First-principles data

r2SCAN meta-GGA run on Al3Tc3Zr2Sc4 [No. 164] finished: density ρ = 5.62 g/cc, formation energy ΔE_cp relative to the most competing phases = 39 meV atom⁻¹, cohesive energy (E_coh) = 5.19 eV per atom, total density of states (TDOS) at E_F = 0.46 per eV per atom